First-principles data

Q: What does optB88-vdW give for GaAl₆As₆P (space group R3m)?
A: The directional harmonic mean hole mass ⟨1/mh*⟩⁻¹ is 0.222 m_e.

Q: What does LDA give for Ga₂AlBAs₄ (space group R3m) (remark: doubtful: the gap is so narrow that the bands may be inverted)?
A: The directional harmonic mean hole mass ⟨1/mh*⟩⁻¹ is 0.123 m_e.

Task: estimate the r2SCAN result for ordered Zr₀.₅Ti₀.₅O₂ (space group Pmma).
Answer: directional harmonic mean hole mass ⟨1/mh*⟩⁻¹ 1.801 m_e

Task: estimate the LDA result for ZrGeSiS6 (space group P2) (remark: doubtful).
Answer: directional harmonic mean hole mass ⟨1/mh*⟩⁻¹ 1.200 m_e